Calculated properties

Calculations on K2CuO2 (space group I4/mmm, #139) with SevenNet-0 (machine-learned potential) yield a lowest q = 0 optical phonon frequency ν_opt (minus sign if imaginary) of 79.88 cm^-1.

With SevenNet-0 (machine-learned potential), we obtain for Ta4Al2CN (space group P-3m1, #164) a lowest q = 0 optical phonon frequency ν_opt (minus sign if imaginary) of 40.20 cm^-1.

With PBEsol, we obtain for Mg3WRh4 (space group I4/mmm) a lowest q = 0 optical phonon frequency ν_opt (minus sign if imaginary) of 127.0 cm^-1.

With MACE-MPA-0 (machine-learned potential), we obtain for Hf4Ru5Sn (space group P4/mmm) a lowest q = 0 optical phonon frequency ν_opt (minus sign if imaginary) of 49.08 cm^-1.

Calculations on PdAu8 (space group I4/mmm, #139) with PBEsol yield a lowest q = 0 optical phonon frequency ν_opt (minus sign if imaginary) of 72.86 cm^-1.

Calculations on Nb4RhPt3 (space group P4/mmm) with PBEsol yield a lowest q = 0 optical phonon frequency ν_opt (minus sign if imaginary) of 61.42 cm^-1.

Calculations on Fe2Co3Ni4 (space group C2/m, #12) with SevenNet-l3i5 (machine-learned potential) (remark: doubtful: it relaxed to a cell whose proportions differ from the given one's by over 8%) yield a lowest q = 0 optical phonon frequency ν_opt (minus sign if imaginary) of 149.0 cm^-1.

With SevenNet-0 (machine-learned potential), we obtain for CaYPd4Al2 (space group P-6m2, #187) a lowest q = 0 optical phonon frequency ν_opt (minus sign if imaginary) of 59.34 cm^-1.

Calculations on Sc2N (space group R-3m, #166) with SevenNet-0 (machine-learned potential) yield a lowest q = 0 optical phonon frequency ν_opt (minus sign if imaginary) of 59.01 cm^-1.

With PBEsol, we obtain for Ca2VO4 (space group Pbam, #55) a lowest q = 0 optical phonon frequency ν_opt (minus sign if imaginary) of -134.9 cm^-1.

With PBEsol, we obtain for Ag4Sn (space group I4/m) a lowest q = 0 optical phonon frequency ν_opt (minus sign if imaginary) of 80.70 cm^-1.

Calculations on TaNbC2 (space group P4/nmm) with MACE-MPA-0 (machine-learned potential) yield a lowest q = 0 optical phonon frequency ν_opt (minus sign if imaginary) of 105.1 cm^-1.

With MACE-MPA-0 (machine-learned potential), we obtain for CaMnNiP2 (space group I-4m2, #119) a lowest q = 0 optical phonon frequency ν_opt (minus sign if imaginary) of 148.8 cm^-1.

Calculations on Ba3Au4 (space group Immm, #71) with MACE-MPA-0 (machine-learned potential) yield a lowest q = 0 optical phonon frequency ν_opt (minus sign if imaginary) of 29.11 cm^-1.

Calculations on ZrSn3S7Se (space group Pm, #6) with rVV10 yield a lowest q = 0 optical phonon frequency ν_opt (minus sign if imaginary) of 42.67 cm^-1.

Calculations on Sr4Mg5La (space group P4/mmm, #123) with PET-OMat-S (machine-learned potential) yield a lowest q = 0 optical phonon frequency ν_opt (minus sign if imaginary) of 38.42 cm^-1.